Computed values

compound  symmetry  system  method  remark  result
SrCa3Cu4  No. 156  scandium at the calcium position (site 3 of 3), 1/12 substitution  r2SCAN+D3(BJ)-ATM  -  substitution energy E_sub 0.4 eV
Ta5Ru6Cu  Immm  neutral Ta vacancy (site 1 of 3), 24-atom cell, from the pure elements  PET-OMat-S (machine-learned potential)  -  E_form 2.0 eV
AgNCO  No. 11  nickel at the silver position, 1/8 substitution  optB88-vdW  doubtful: it includes the strain energy of another functional's geometry  substitution energy E_sub 0.6 eV
VMo4GeSi2  No. 15  zinc at the germanium position, 1/4 substitution  r2SCAN+SOC  -  DOS near EF (about ±0.4 eV) 0.579 states/eV per atom
Ta5Ga2C3  No. 166  silicon at the gallium position, 1/8 substitution  LDA  -  DOS near EF (about ±0.4 eV) 0.294 states/eV per atom
WRhPt  No. 107  (110) surface plane, 9.7-Å-thick slab  LDA  doubtful: it includes the strain energy of another functional's geometry  E_surf 3.4 J/m^2
Co7Ge  Pmm2  neutral Co-on-Ge antisite, 32-atom cell  r²SCAN  -  average outward displacement of the defect's nearest neighbors -0.035 Å; largest host-atom relaxation distance 0.055 Å
BeCd2Zn5Te8  No. 160  neutral antisite tellurium on the cadmium sublattice (site 2 of 2), 48-atom simulation cell, with respect to the elemental phases  r2SCAN+D3(BJ)  -  E_form 2.8 eV
Pd3InSn2  No. 63  (100) surface plane, 12.2-Å-thick slab  r2SCAN+SOC  -  vacuum work function 4.5 eV
AgAu7Sn8Sb8  No. 1  -  r²SCAN  doubtful  DOS near EF (about ±0.4 eV) 0.276 states/eV per atom
Pd3As  P1  -  r²SCAN  -  DOS near EF (about ±0.4 eV) 0.410 states/eV per atom
BaSrSnO4  No. 63  silver at the strontium position, 1/6 substitution  r²SCAN  -  substitution energy E_sub 7.4 eV